fcc rhodium, point defect Rh_i^×, 27-atom supercell, elemental reference states by DFT-PBEsol → E_form 8.4 eV
ZrGa2-type TiAl2, point defect Ta_Ti, site fraction 1/12 by DFT-PBE → cell parameter a 3.935 angstrom, length of lattice vector b 12.19 angstrom, cell parameter along the c axis 4.000 angstrom, ⟨d⟩ from the doped site to its 12 NNs 2.847 angstrom, lattice volume change on a per-atom basis 0.110 %
bcc chromium, point defect Ti_Cr, dopant: Ti, 6.25% by DFT-PBE → electronic density of states near the Fermi level (within about 0.4 eV) 0.681 states/eV per atom
GaS (gallium(II) sulfide) (space group R-3m), 2D slab, 3-layer by PBE+D3(BJ) → electron affinity χ 3.9 eV
sodium sulfate (V), (001) facet, 9.4 Å thick by DFT (LDA) → electron affinity χ 2.7 eV
B1 C7 Cs1 (space group Amm2), point defect P_C (site 2 of 5), dopant: P, 3.57% by DFT-PBEsol → cell parameter a 5.976 angstrom, length of lattice vector b 5.121 angstrom, cell parameter along the c axis 8.877 angstrom, ⟨d⟩ from the doped site to its 3 NNs 1.701 angstrom, lattice volume change on a per-atom basis 3.385 %
Co1 Ni1 Si4 (space group R-3m), point defect Co_Si^× (next to 4 Ni), cell size N_atoms = 48 by DFT-PBEsol → electronic density of states near the Fermi level (within about 0.4 eV) 0.316 states/eV per atom, spin polarisation in the vicinity of the Fermi level -11.66 %, net spin magnetization integrated over the cell 1.648 μB, largest atomic spin magnetic moment 1.163 μB
Ti4CrFe2Ni (space group R3m) by PET-OMat-S (machine-learned potential) → E_f -0.3 eV/atom
Co2 In9 K1 (space group P6/mmm), point defect Ni_Co, site fraction 1/4 by DFT-PBEsol (remark: doubtful) → substitutional energy -0.3 eV
Mo1 S2 Te2 W1 (space group P3m1), point defect Fe_W, site fraction 1/4 by vdW-DF-cx (remark: doubtful: it includes the strain energy of another functional's geometry) → substitutional energy 1.4 eV
NbWSe4 (space group P-6m2), neutral W vacancy, 24-atom cell by GFN1-xTB (tight binding) → electronic density of states near the Fermi level (within about 0.4 eV) 0.898 states/eV per atom
Al3 Co3 Nb1 Ti1 (space group R-3m), point defect Ni_Co, site fraction 1/12 by DFT-PBEsol → cell parameter a 5.363 angstrom, cell parameter along the c axis 12.74 angstrom, ⟨d⟩ from the doped site to its 12 NNs 2.667 angstrom, lattice volume change on a per-atom basis 0.252 %
Br1 Cl2 Cs1 Cu1 (space group Cmcm) by DFT-PBE → electronic density of states near the Fermi level (within about 0.2 eV) 1.125 states/eV per atom, largest atomic spin magnetic moment 0.001 μB
Al2 In1 Sb3 (space group I-4m2), point defect Sb_Al^×, cell size N_atoms = 30 by hybrid DFT (HSE06) → calculated ε(lowest unoccupied) − ε(highest occupied) 0.839 eV
Hf6Al2CN (space group C2/m) by PET-OMAD-S (machine-learned potential) → volume per atom 17 Å^3/atom
Al1 Ga1 N3 Sc1(11-20) surface (space group P3m1), 7.6 Å thick by PET-OMat-S (machine-learned potential) → surface formation energy 2.2 J/m^2
Co1 Cu1 Ni1(100) surface (space group Imm2), 6.2 Å thick by optB88-vdW (remark: doubtful: it includes the strain energy of another functional's geometry) → surface formation energy 2.6 J/m^2
ordered Sc0.5In0.5N (space group P4/mmm) by DFT-PBEsol → cell parameter a 3.219 angstrom, cell parameter along the c axis 4.603 angstrom, calculated density 6.540 g/cm³, average nearest-neighbor distance 2.276 angstrom, closest atom–atom distance 2.276 angstrom
In1 O3 Sc1(11-20) surface (space group R3c), 8.1 Å thick by DFT-PBEsol → ionization potential 6.6 eV
orthorhombic dicalcium stannide, point defect Ag_Ca (4-fold site), site fraction 1/16 by DFT-PBEsol (remark: doubtful: it includes the strain energy of another functional's geometry) → substitutional energy 0.9 eV
Ge1 N2 O1 Si1, (100)-oriented slab, ≈10-Å-thick layer with the outermost N substituted by Sb, indices in the ordered crystal's lattice basis by PBE0@PBE → calculated band gap 2.7 eV
Al6 As5 Sb1 (space group P3m1), point defect Ge_As (site 2 of 5), dopant: Ge, 5% by DFT-PBE (remark: doubtful: the moment doesn't fit the electron count, so bands are partly filled on this k-mesh) → net spin magnetization integrated over the cell 0.555 μB, largest atomic spin magnetic moment 0.035 μB
Pb2 Pd1 (space group I4/mcm), point defect V_Pd^×, 24-site supercell, μ_Pb at the Pb-rich limit by DFT-PBE (remark: doubtful: it includes the strain energy of another functional's geometry) → E_form 0.0 eV
rutile TiO2 (space group P42/mnm), (001) surface, 4.4 Å film by DFT (r2SCAN) → electron affinity χ 3.9 eV [measured: TiO2 (rutile, P42/mnm): electron affinity = 3.9 eV (approximate)]